## MoTiSi2 (space group Pmm2)
r2SCAN+rVV10 results
enthalpy of formation: -0.39 eV per atom

## Cd2La (space group Fd-3m)
DFT-HSE06 results
enthalpy of formation: -0.39 eV per atom